* tetragonal AgZn₂BO₄ in I4̄2m: r2SCANh calculated direct gap E_g^dir 2.78 eV, density 6.31 g/cm^3, energy relative to the most stable decomposition products 43 meV per atom
* wurtzite AlN in P63mc: hybrid DFT (HSE06) calculated direct gap E_g^dir 5.62 eV, density 3.28 g/cm^3; vs experiment: band gap = 6.28 eV (wurtzite, 300 K), density = 3.25 g/cm³ (ceramic)
* monoclinic NaGeSbO₅ in C2/c: hybrid DFT (HSE06) calculated direct gap E_g^dir 4.14 eV
* SrAl2Sb2O7 in R32: hybrid DFT (HSE06) calculated direct gap E_g^dir 4.71 eV
* tetragonal ordered Mg₀.₅Cd₀.₅Se in P4̄m2: hybrid DFT (HSE06) calculated direct gap E_g^dir 2.50 eV
* monoclinic KLiBeO₂ in C2/c: hybrid DFT (HSE06) calculated direct gap E_g^dir 7.10 eV
* triclinic AgFe₂Mo₃O₁₂ in P1̄: r2SCAN+U calculated direct gap E_g^dir 0.76 eV
* triclinic C₂S₇Cl₆ in P1̄: hybrid DFT (HSE06) calculated direct gap E_g^dir 3.99 eV